At the r²SCAN level, Au2GeSb (R-3m, no. 166) shows an electronic DOS at the Fermi energy of 0.40 per eV per atom.

At the r2SCAN+rVV10 level, Ba2CdBr6 (P21/c, no. 14) shows a number of electrons in occupied 5p states per Ba atom of 6.0, a band center ε_5p − E_VBM of occupied Ba states of -11.32 eV, a number of electrons in occupied 4d states per Cd atom of 10, a band center ε_4d − E_VBM of occupied Cd states of -7.01 eV, a number of electrons in occupied 4p states per Br atom of 5.7 and a band center ε_4p − E_VBM of occupied Br states of -1.26 eV.

According to r²SCAN, La6GaAl2 (Immm) has a resistivity–mean free path product along the worst axis of 40.7 ×10⁻¹⁶ Ω m².

At the HSE06 level, copper(I) hexafluoroarsenate (P-31c, no. 163) shows a computed electronic band gap of 1.59 eV.

At the r²SCAN level, LaZnGeO (P4/nmm, no. 129) shows an electronic DOS at the Fermi energy of 0.31 per eV per atom.

According to r2SCAN+rVV10, CeInSe2 (R-3m, no. 166) has an electron effective mass of 13.00 m0.

According to HSE06, Na5NpTe4 (Immm, no. 71) has a computed electronic band gap of 2.51 eV.

At the r2SCAN+U level, RbMnCrF6 (P312, no. 149) shows an EFG tensor eigenvalue Vzz for F of 7.04 ×10²¹ V/m² and an asymmetry parameter η of the F EFG tensor of 0.65.

According to r²SCAN, LaAu2Si (Cmcm) has an average volume per atom of 20.9 A^3/atom.

At the r2SCAN+U level, RbMn(SO4)2 (C2/m, no. 12) shows an average atomic basin volume of rubidium from Bader analysis of 26.6 Å³, an average atomic basin volume of manganese from Bader analysis of 7.9 Å³, an average atomic basin volume of sulfur from Bader analysis of 3.6 Å³ and an average atomic basin volume of oxygen from Bader analysis of 15.7 Å³.

According to r²SCAN, Sc2Ti2BiSb (I4mm, no. 107) has a resistivity–mean free path product along the worst axis of 42.6 ×10⁻¹⁶ Ω m².

At the r²SCAN level, Zr3Ni2IrZn3 (P-62m) shows a resistivity–mean free path product along the worst axis of 15.8 ×10⁻¹⁶ Ω m².

According to r²SCAN, Pd3GeAs (Pmc21, no. 26) has a real permittivity ε′ at 633 nm of -4.2 and an optical dielectric constant (imaginary part, 633 nm) of 17.

According to r2SCAN+rVV10, Cu2ZnSnTe2Se2 (C2, no. 5) has a bulk modulus of 60 GPa.

According to r2SCAN shifted to the HSE06 gap, CaScNpO6 (P-31c) has a direct-transition absorption onset at α = 1 × 10⁴ cm⁻¹ of 3.23 eV, a computed blueshift of the absorption onset from the bandgap of 0.16 eV, a direct-transition absorption onset at α = 10 × 10⁴ cm⁻¹ of 4.12 eV, an α_direct at λ = 589 nm of 0.00 per μm and an ideal solar cell efficiency for a 0.5 μm thick absorber with direct absorption only of 2.3 %.

At the r²SCAN level, Sr2Ir3In5 (Cmc21) shows an electronic DOS at the Fermi energy of 0.47 per eV per atom.